Simulation summary

compound & symmetry & case & theory & remark & result \\
\hline
Hf3ZrSi4Se2S2 & Cm & - & PBEsol & - & calculated HOMO-LUMO energy gap ΔE$_{HL}$ 0.000 eV \\
triclinic Ga$_{6}$PSb$_{5}$ & P1 & neutral Sb vacancy (site 3 of 5), 24-site supercell & LDA & - & calculated HOMO-LUMO energy gap ΔE$_{HL}$ 0.000 eV \\
hexagonal indium(III) nitride & - & Ga substitutional on In, on 1 of 18 sublattice sites & PBE & - & calculated HOMO-LUMO energy gap ΔE$_{HL}$ 0.000 eV \\
In2Ga4Sb3As3 & P3m1 & neutral Ga interstitial, 36-atom cell & PBE & - & calculated HOMO-LUMO energy gap ΔE$_{HL}$ 0.000 eV \\
triclinic In$_2$GaAlSb$_4$ & P1 & - & rev-vdW-DF2 & - & calculated HOMO-LUMO energy gap ΔE$_{HL}$ 0.051 eV \\
tetragonal Be$_{2}$Li$_{2}$GeS & P4mm & neutral S vacancy, 24-site supercell & LDA & - & calculated HOMO-LUMO energy gap ΔE$_{HL}$ 0.124 eV \\
In2AlN3 & P3m1 & Pb substituting for Al (site 2 of 2), 1 in 6 & PBEsol & doubtful: the moment doesn't fit the electron count, so bands are partly filled on this k-mesh & calculated HOMO-LUMO energy gap ΔE$_{HL}$ 0.000 eV \\
tetragonal HgCdTe$_{2}$ & P$\bar{4}$m2 & Ga substitutional on Cd, on 1 of 8 sublattice sites & r2SCAN & - & calculated HOMO-LUMO energy gap ΔE$_{HL}$ 0.000 eV; calculated largest energy gap near the Fermi level 0.214 eV \\
BiSbTe$_{3}$ & - & neutral Bi antisite on the Sb site in a sheet, 20-site supercell & HSE06@PBE & - & calculated HOMO-LUMO energy gap ΔE$_{HL}$ 1.240 eV \\
SnGe & P3m1 & - & HSE03 & - & calculated HOMO-LUMO energy gap ΔE$_{HL}$ 0.020 eV \\
GeBi$_{2}$Te$_{4}$ & - & nanosheet, in-plane strain ε$_{xx}$ = ε$_{yy}$ = +3% & PBE & - & calculated HOMO-LUMO energy gap ΔE$_{HL}$ 0.040 eV \\
tetragonal In$_{2}$AsP & P$\bar{4}$m2 & Se substitutional on P (site 1 of 2), on 1 of 6 sublattice sites & optB88-vdW & - & calculated HOMO-LUMO energy gap ΔE$_{HL}$ 0.000 eV \\